Calculated properties

crystal, system, method, remark, "energy of the transition state less that on the clean surface, both relative to the gas [eV]"
the reaction Ir(CH2CHCH2)3* → Ir(CH2CHCH2)2* + CH2CHCH2* on Ir(111) precovered with 1.9 CH2CHCH2 per nm², 1.61 nm² cell, RPBE//rev-vdW-DF2, it binds differently on the clean surface; the clean surface's value is doubtful, 0.28